formula & space group & method & shortest center-to-vertex distance in the Se coordination polyhedron [Å] & longest Se bond length in the first coordination shell [Å] \\
\hline
ordered Hf0.75Zr0.25Se2 & No. 12 & PBE+D3(BJ) & 2.664 & 2.684 \\
Sn2Sb2Se5 & No. 8 & r2SCAN & 2.660 & 3.242 \\